Calculated properties

a-Al38Si4.2O42.1N15.6 by r2SCAN (remark: a learned potential made the glass) -> εs 8.71
a-Ta9.8Te21.9O68.3 by r2SCAN+rVV10 (remark: a learned potential made the glass) -> density 6.161 g/cm³, Young's modulus 56.3 GPa, average cation coordination number 4.58, bond length (mean) 1.958 Å, formation energy relative to the pure elements -1.76 eV atom⁻¹
cobalt-iron-boron-phosphorus metallic glass (57 at.% Co, 12 at.% Fe, 22 at.% B and 9 at.% P) by r2SCAN (remark: a learned potential made the glass) -> density 7.739 g/cm³, mean coordination number 11.7, bond length (mean) 2.388 Å, formation energy relative to the pure elements -0.0762 eV atom⁻¹
a-Al9.7Ta9Hf8.4Si6.4O66.6 by r2SCAN+rVV10 (remark: a learned potential made the glass) -> density 6.021 g/cm³, Young's modulus 104 GPa, average cation coordination number 5.13, bond length (mean) 1.914 Å, formation energy relative to the pure elements -3.21 eV atom⁻¹
amorphous Al56Hf44 oxynitride with 26% N by r2SCAN+rVV10 (remark: a learned potential made the glass) -> density 6.572 g/cm³, Young's modulus 160 GPa, average cation coordination number 5.07, bond length (mean) 1.982 Å, formation energy relative to the pure elements -2.89 eV atom⁻¹
a-Zr20.2La12.4Hf2.8O64.6 by r2SCAN (remark: a learned potential made the glass) -> εs 23.0
amorphous Ge29Sn12Si9Te50 by r2SCAN+rVV10 (remark: a learned potential made the glass) -> density 5.355 g/cm³, Young's modulus 27.1 GPa, mean coordination number 3.03, bond length (mean) 2.720 Å, formation energy relative to the pure elements 0.00844 eV atom⁻¹
amorphous Al52Y40Si8 oxide by r2SCAN with HSE06's shift (remark: a learned potential made the glass) -> calculated Tauc gap 5.87 eV, index of refraction at 633 nm 1.771
a-Zr22.7W8O69.3 by r2SCAN+rVV10 (remark: a learned potential made the glass) -> density 5.796 g/cm³, Young's modulus 103 GPa, average cation coordination number 6.21, bond length (mean) 2.070 Å, formation energy relative to the pure elements -3.21 eV atom⁻¹
amorphous In67Sn18Al15 oxide by r2SCAN (remark: a learned potential made the glass) -> εs 14.9
amorphous Zr70Y21Hf9 oxynitride with 8% N by r2SCAN+rVV10 (remark: a learned potential made the glass) -> density 5.845 g/cm³, Young's modulus 128 GPa, average cation coordination number 6.39, bond length (mean) 2.171 Å, formation energy relative to the pure elements -3.54 eV atom⁻¹
a-Si18.8Y13.4Al4O63.8 by r2SCAN (remark: a learned potential made the glass) -> εs 8.84
amorphous Zr51Hf49 oxynitride with 27% N by r2SCAN (remark: a learned potential made the glass) -> εs 25.2
amorphous Si37Ge10Se53 by r2SCAN (remark: a learned potential made the glass) -> εs 8.50
a-La34.4Si4.7O60.9 by r2SCAN+rVV10 (remark: a learned potential made the glass) -> density 5.960 g/cm³, Young's modulus 76.7 GPa, average cation coordination number 6.27, bond length (mean) 2.401 Å, formation energy relative to the pure elements -3.62 eV atom⁻¹
amorphous germanium-tellurium-selenium (44 at.% Ge, 18 at.% Te and 38 at.% Se) by r2SCAN+rVV10 (remark: a learned potential made the glass) -> density 4.895 g/cm³, Young's modulus 25.3 GPa, mean coordination number 2.87, bond length (mean) 2.528 Å, formation energy relative to the pure elements -0.0850 eV atom⁻¹
a-Ta16.9Al16.3O66.8 by r2SCAN+rVV10 (remark: a learned potential made the glass) -> density 5.857 g/cm³, Young's modulus 98.7 GPa, average cation coordination number 5.03, bond length (mean) 1.887 Å, formation energy relative to the pure elements -3.08 eV atom⁻¹
amorphous N37Si36C16H11 at 2.983 g/cm³ by r2SCAN (remark: a learned potential made the glass) -> εs 8.87
a-Hf19.5Y16.6O63.9 by r2SCAN (remark: a learned potential made the glass) -> εs 19.3
amorphous Hf59Ti41 oxide by r2SCAN+rVV10 (remark: a learned potential made the glass) -> density 7.322 g/cm³, Young's modulus 141 GPa, average cation coordination number 6.13, bond length (mean) 2.041 Å, formation energy relative to the pure elements -3.55 eV atom⁻¹
a-Hf25.1Sr15.4O47N12.5 by r2SCAN (remark: a learned potential made the glass) -> εs 16.7
a-B25.2Mg22.3O37.3N15.2 by r2SCAN with HSE06's shift (remark: a learned potential made the glass) -> calculated Tauc gap 5.17 eV, index of refraction at 633 nm 1.687
amorphous germanium-selenium-sulfur (25 at.% Ge, 46 at.% Se and 29 at.% S) by r2SCAN+rVV10 (remark: a learned potential made the glass) -> density 3.543 g/cm³, Young's modulus 13.5 GPa, mean coordination number 2.50, formation energy relative to the pure elements -0.159 eV atom⁻¹
amorphous gallium-germanium-selenium (8 at.% Ga, 28 at.% Ge and 64 at.% Se) by r2SCAN with HSE06's shift (remark: a learned potential made the glass) -> index of refraction at 1550 nm 2.517
amorphous In62Zn27Sn11 oxide by r2SCAN (remark: a learned potential made the glass) -> εs 15.5
amorphous Hf51Ti27Zr22 oxide by r2SCAN (remark: a learned potential made the glass) -> εs 22.3
amorphous As17Ge11Ga6Te66 by r2SCAN with HSE06's shift (remark: a learned potential made the glass) -> index of refraction at 1550 nm 4.212
amorphous H44C29Si27 at 2.104 g/cm³ by r2SCAN (remark: a learned potential made the glass) -> εs 6.52
amorphous Ge33Se53Te14 by r2SCAN with HSE06's shift (remark: a learned potential made the glass; this method failed a lab check: Tauc gap, between like materials) -> calculated Tauc gap 1.28 eV
a-Hf17Zr10Al7.6O65.4 by r2SCAN with HSE06's shift (remark: a learned potential made the glass) -> calculated Tauc gap 5.33 eV, index of refraction at 633 nm 2.062
amorphous germanium-arsenic-antimony-selenium (42 at.% Ge, 15 at.% As, 12 at.% Sb and 31 at.% Se) by r2SCAN+rVV10 (remark: a learned potential made the glass) -> density 5.055 g/cm³, Young's modulus 37.9 GPa, mean coordination number 3.15, bond length (mean) 2.518 Å, formation energy relative to the pure elements -0.0234 eV atom⁻¹
amorphous tungsten-silicon-nitrogen (56 at.% W, 5 at.% Si and 39 at.% N) by r2SCAN (remark: a learned potential made the glass) -> density 13.94 g/cm³, formation energy relative to the pure elements -0.00949 eV atom⁻¹